DFT results

When the reaction Ru(chd)(CO)3 → C9H7O3Ru* + H* (by C-H scission; Ru(chd)(CO)3 = tricarbonyl(1,3-cyclohexadiene)ruthenium) at a full inhibitor layer of butylphosphonic acid (bound by BuPO3H2 → PC4H10O3* + ½ H2; 5.7 per nm²) on bare Ru(0001) (1.57 nm² cell, gas at 10 Pa) is calculated with transition-state theory on r2SCAN+rVV10 (remark: not checked against measurements; a surface atom is drawn up, over an unknown barrier; from a constrained structure, not a true saddle; the final products' energy is unknown; the reference layer relaxed to a lower form; with estimated vibrations), the log10 of the net rate per site in s⁻¹ at 150 °C, ignoring competing reactions is -82.1, the log10 of the net rate per site in s⁻¹ at 250 °C, ignoring competing reactions is -67.2 and the log10 of the net rate per site in s⁻¹ at 350 °C, ignoring competing reactions is -57.0.
When gaseous MnO3Cl (name: chlorotrioxomanganese) is calculated with ωB97X-D3(BJ), the charge on the Mn atom from Hirshfeld population analysis (HPA) is 0.54 e, the per-atom O Hirshfeld charge is -0.16 e and the charge on the Cl atom from Hirshfeld population analysis (HPA) is -0.07 e.
We ran ωB97M-V/SMD//B3LYP-D4 on the aqueous reaction of H2SO4 with Si(NHSiH3)2F–NHSiH3 (a molecular model of silicon nitride) to cleave the Si–N linkage (3 additional explicit water molecules, 1 M preassociated etchant, alternative associative pathway, not the lowest path found) (remark: this method missed its lab check; ωB97M-V's Si-N barriers are far below those from measured etch rates) and found that its activation free energy at 25 °C (largest rise from the reactants or any earlier minimum) is 41.6 kJ mol⁻¹.
We ran r²SCAN on Li on In's site in bixbyite In2O3 (Ia-3) (on the 24d site with 6 O neighbours at a mean 2.19 Å) and found that its N_unpaired (q = 0) is 0.0, its N_unpaired (q = -1) is 1 and its N_unpaired (q = -2) is 0.0.
When S on Sn's site in free-standing monolayer SnS (puckered) is calculated with HSE (remark: the same atoms are lower as another defect; such values missed their lab check), the (2+/0) level relative to the valence band maximum is 0.25 eV, the (2+/0) level's depth below the conduction band minimum is 1.99 eV and the (+2/0) transition level referenced to vacuum is -4.96 eV.
When the initial uptake of MoCl5 after the inhibitor aniline (100 Pa; a full layer wherever it stays) on bare Mo(110) versus dried amorphous SiO2, with strained, exposed Si and 1.4 free OH per nm² (precursor gas at 10 Pa) is calculated with transition-state theory on rev-vdW-DF2//r2SCAN+rVV10 (no better than guessing on published processes) (remark: this method missed its lab check on sticking probabilities; first steps on ideal surfaces, not a film's selectivity; one patch of a glass that a learned potential made; the slab has a lower form; this approach missed its lab check on selectivity; uptake on dried SiO2 is rough), the log10 of the uptake rate on Mo(110) over that on dried SiO2 (400 °C) is -3.4.
When a pair made of a missing O atom and a substitutional In impurity at the Hf site in baddeleyite-type HfO2 (at the O site with 3 Hf neighbors (average distance 2.08 Å), spin moment 1 μB in the +2 charge state and 0 μB in the +1 charge state) is calculated with HISS (remark: the host also self-traps holes; from an extrapolated curve; such barriers missed their lab check, and real ones can be far lower), the classical activation energy for hole capture at charge +1, from the CC diagram is 0.09 eV and the Marcus barrier height for hole trapping at the defect with charge +1 is 0.09 eV.
We ran HSE on a missing Ti atom in anatase TiO2 (charge 0, spin 1, about C1 symmetry, nucleus: O with 3 Ti at 1.94 to 1.97 Å, 2.86 Å from the atom with the most spin) (remark: the state is in doubt) and found that its ¹⁷O A-tensor eigenvalue of smallest magnitude is -0.43 MHz, its intermediate-magnitude principal value of the ¹⁷O hyperfine tensor is -0.48 MHz, its largest-magnitude principal value of the ¹⁷O hyperfine tensor is -3.63 MHz and its core-polarisation term of the isotropic ¹⁷O HFCC is 0.66 MHz.
When the reaction AlH(N(CH3)2)* → AlH* + N(CH3)2* on Mo(110) is calculated with harmonic transition-state theory on r2SCAN+rVV10//rev-vdW-DF2 (remark: the same calculation in rev-vdW-DF2 missed its lab check on barriers; a bond is so stretched that an adsorbate may be little more than its pieces; the barrier may be far too high, as the path may not begin at the reactant's lowest pose), the log10 k_fwd (s⁻¹) at 200 °C is 6.8, the log10 k_fwd (s⁻¹) at 300 °C is 7.9 and the log10 k_fwd (s⁻¹) at 400 °C is 8.7.
When the gas-phase reaction WOF4⁻ → WOF3 + F⁻ is calculated with ωB97M-V//ωB97X-D3(BJ) (remark: not checked against measurements), the dissociation energy D_0 is 4.63 eV.
When polar orthorhombic (Pca21) Hf0.5Zr0.5O2 with Mg on 3.12% of the cation sites and compensating vacancies on 1.56% of the O sites ((111) film at +3% biaxial strain, one quasi-random Zr16Hf15MgO63 cell, uniform polarization reversal with the polar and spacer layers swapping roles) is calculated with r²SCAN (remark: not checked against measurements), the total energy change on polarization reversal with the dopant configuration frozen is 7.0 meV per formula unit and the spontaneous polarization P_s (half the switched charge along c) is 37.0 μC/cm².
When 1,3-dimethylimidazol-2-ylidene adsorbed on W (110), bare (1.13 nm² supercell) is calculated with RPBE//r2SCAN+rVV10 (remark: not checked against measurements), the E_ads of the molecule (negative = bound) is -1.88 eV.
We ran HSE on a substitutional Cr impurity at the Al site in corundum (Al2O3) (net magnetization 1 μB (q = +2), 2 μB (q = +1)) (remark: such values missed their lab check) and found that its spectral width of the emission at T = 0 K (e⁻ capture, initial q = +2) is 0.75 eV.
When a Ga substitutional in c-Si (q = -1, defect density 1×10²⁰ cm⁻³, without phonon-carrier scattering) is calculated with PBEsol (partly with r2SCAN force constants) + T-matrix and Boltzmann transport (remark: the same calculation in r2SCAN missed its lab check on dopants that give free carriers), the κ_lat at 300 K with the defects modeled as pure mass disorder is 89.5 W m⁻¹ K⁻¹ and the lattice thermal conductivity κ_L at 300 K including only the force-constant perturbation of the defect is 118 W m⁻¹ K⁻¹.
When polar orthorhombic (Pca21) Hf0.5Zr0.5O2 with Gd on 12.5% of the cation sites and compensating vacancies on 3.12% of the O sites (stress-free, one quasi-random Hf14Zr14Gd4O62 cell, uniform polarization reversal through the tetragonal structure) is calculated with r2SCAN+rVV10 (remark: not checked against measurements; the tetragonal structure is distorted; the reversed state isn't stable), the barrier to the t-phase is 24.0 meV per formula unit.
When a regular Si-O bond near the interface of SiO2 on the polar faces of 4H-SiC (0.1 Å into the amorphous SiO2 from interface 1, the Si face, (0001), of 4H-SiC against SiO2, total charge 0, reaction: Si-O + H2 → Si-H + H-O) is calculated with r²SCAN (remark: one path at one site in one model; the reactants have a lower arrangement; not checked against measurements), the forward reaction barrier is 1.26 eV and the energy of reaction (final minus initial state) is 0.48 eV.